Computed values

| compound | space group | system | theory | remark | result |
|---|---|---|---|---|---|
| polar o-phase (Pca21) ZrO2 containing uncompensated O vacancies at a site concentration of 1.56% | - | Zr32O63 supercell of a (001) film at -2% biaxial strain, uniform switching path through Pbcm with oxygen crossing the cation planes | PBEsol | not checked against measurements | switching barrier 108.8 meV per formula unit; energy of the reversed state relative to the start, with the dopants left in place 0.2 meV per formula unit; spontaneous polarization (half the charge switched along c) 64.1 μC/cm² |
| F interstitial in an Ru(0001)/amorphous Al2O3/Ru(0001) stack | - | in the electrode, 3.5 Å from interface 2, 10.5×10¹³ cm⁻² | LAK | one site in one model; not checked against measurements | formation energy at the electrode's Fermi level (against F2 molecules) 2.41 eV |
| atomic chlorine adsorbed on the Si-terminated (10-12) surface of NbSi2 with 16.9 preadsorbed niobium atoms per nm² | - | cell cross-section 1.53 nm^2 | RPBE//rev-vdW-DF2 | the same calculation in rev-vdW-DF2 missed its lab check on clean surfaces; the surface itself rearranges; the layer rearranges into a lower form than its reference; an adsorbed state may be short-lived; the layer is metastable | adsorption energy (negative if bound) -4.59 eV; change in adsorption energy from the clean surface (positive if weaker) -1.36 eV |
| fluorinated wurtzite ZnO(10-10), with 11.9 F per nm² | - | surface Zn atom (bonded to O and 2 F, and to Cl of the adsorbate; 1.3 Å below the adsorbate-free surface's top heavy atom) beside reacted SiCl4 (split into Cl3Si (on O) and Cl (on Zn)), coverage 0.75 per nm² | r2SCAN ΔSCF on r2SCAN+rVV10 geometries | its lab check passed, but had no case like this; the surface is metastable, as it has a lower form; other products may be lower | core-level Zn 2p3/2 binding-energy shift (relative to the substrate's own line) 0.78 eV; initial-state part of the Zn 2p3/2 shift (relative to the substrate's own line) 0.21 eV; final-state (screening) part of the Zn 2p3/2 shift (relative to the substrate's own line) 0.57 eV |
| (001)-oriented monoclinic ZrO2 after surface hydroxylation (7.5 × 10¹⁴ OH/cm² in bridging sites) | - | Zr atom (in C9H17N2Zr; bonded to 2 N and 5 C, and to 3 O of the surface) of the adsorbed product of the step O-H* + ZrCp(NMe2)3 → O-Zr(C5H5)(NMe2)2* + HNMe2, surface coverage 0.93 nm⁻² | HSE06 ΔSCF on r2SCAN+rVV10 geometries | its lab check passed, but had no case like this; its calibration, in a metal, may not carry over; the product may have lower forms; less sure for a transition metal in a compound | core-level Zr 3d5/2 binding energy (from the vacuum level of the adsorbate-free surface, calibrated to one measured line) 186.01 eV |
| alpha-quartz SiO2 | P3221 | vacancy of Si next to interstitial H, net spin 2 μB at charge +1 and 1 μB at charge 0 | HISS | - | mass-weighted displacement ΔQ between the charge states (+1/0) 8.25 amu^½ Å; largest displacement of an atom between the charge states (+1/0) 1.16 Å |
| Mn at the Σ13 (31-40)[0001] symmetric tilt grain boundary in hcp Ru | - | Ru substitutional site, 0.6 Å off the boundary plane, 1 solute/0.83 nm² | r²SCAN | this method missed its lab check | segregation energy from a substitutional site in bulk Ru (negative if bound) -0.39 eV |
| gaseous Zr(NMe2) | - | name: (dimethylamido)zirconium | G0W0@ωB97X-D3(BJ)//ωB97X-D3(BJ) | not checked against measurements; a ground state's spin is unsure | binding energy of occupied level 1 (counted from the highest, with levels of like energy grouped) 5.7 eV; binding energy of occupied level 2 (counted from the highest, with levels of like energy grouped) 6.2 eV; binding energy of occupied level 3 (counted from the highest, with levels of like energy grouped) 6.6 eV; binding energy of occupied level 4 (counted from the highest, with levels of like energy grouped) 9.1 eV; binding energy of occupied level 5 (counted from the highest, with levels of like energy grouped) 11.7 eV; binding energy of occupied level 6 (counted from the highest, with levels of like energy grouped) 13.5 eV |
| O dangling bond (backed by one Ge) with added H near the interface of GeO2 on Ge(110) | - | 1.6 Å into the a-GeO2 from interface 1 | r²SCAN | one site in one model; the defect moves or rebonds away from this site; its rebonding leaves an atom further out short of a bond; a lower structure may be missing; not checked against measurements | binding energy (positive if bound) relative to a free H atom (charge 0 before and after) 3.68 eV; binding energy (positive if bound) relative to a free H atom (Fermi level at the VBM of Ge) 3.68 eV; binding energy (positive if bound) relative to a free H atom (Fermi level at mid-gap of Ge) 3.68 eV; binding energy (positive if bound) relative to a free H atom (Fermi level at the CBM of Ge) 3.68 eV |
| reconstructed clean β-Si3N4(0001) | - | one impact of a neutral 25 eV H atom, normally incident, aimed 1.78 Å from N at depth 0.8 Å and 0.46 Å from Si at depth 1.9 Å, substrate temperature 0 K, depths relative to the highest substrate atom, negative above it | r2SCAN molecular dynamics | one trajectory, not a mean | kinetic energy of the slab (at 65.4 fs) 0.87 eV |
| non-crystalline In–Ga–Zn oxide with [In]:[Ga]:[Zn] = 4:1:1 | - | O atom (bonded to 2 In and 1 Zn; to 3 In and 2 Zn without the defect; 3.03 Å from the defect) at an O vacancy (charge +2; the missing O was bonded to 2 In and 1 Zn; nearest metals In at 2.3 Å, Zn at 2.4 Å, In at 2.6 Å, Zn at 2.9 Å and In at 3.1 Å) | r²SCAN | such values missed their lab check; a learned potential made the glass | quadrupole coupling C_Q of ¹⁷O -2.84 MHz; field-gradient asymmetry η 0.66 |
| bare anatase TiO2(101) | - | intact adsorbed thiophene, coverage 0.86 per nm² | r2SCAN on r2SCAN+rVV10 geometries | - | shift of the vacuum level by the adsorbate (relative to the adsorbate-free surface) -0.42 eV |
| Mg on Ga's site near the interface of Al2O3 on GaN(0001) | - | 6.2 Å into the GaN from interface 1, the Ga face, (0001), of GaN against Al2O3 | HSE06 | one site in one model; this method missed its lab check | transition level above valence band of GaN (0/-1) 0.09 eV |
| uncharged aqueous species [Zr(C7H5O2)(OH)3(H2O)2] | - | distorted octahedral, singlet, ligand bound by 1 carboxyl O; ligand, in any protonation state: benzoate | ωB97M-V/SMD//B3LYP-D4 with no outer waters | - | HOMO energy -9.540 eV; LUMO energy (may be a diffuse state) 0.519 eV; continuum solvation energy -145.7 kJ/mol; dipole moment 9.57 D |
| amorphous indium-gallium oxide (3:1 In:Ga) | - | O atom (bonded to 4 In; to 3 In without the defect; 3.65 Å from the defect) at an O vacancy (charge +2; the missing O was bonded to 3 In and 1 Ga; nearest metals In at 2.0 Å, In at 2.0 Å, Ga at 2.2 Å, In at 2.6 Å and Ga at 3.7 Å) | r²SCAN | such values missed their lab check; a learned potential made the glass; the sign means little, as η is near 1 | quadrupole coupling C_Q of ¹⁷O -1.66 MHz; field-gradient asymmetry η 0.95 |
| non-crystalline In–Ga–Zn oxide with [In]:[Ga]:[Zn] = 2:3:1 | - | In atom (bonded to 6 O at 2.10 to 2.25 Å), defect-free, melt-quenched sample 3 | HSE06 on r2SCAN geometries | such values missed their lab check, which had only other elements; a learned potential made the glass | quadrupole coupling C_Q of ¹¹⁵In -149 MHz |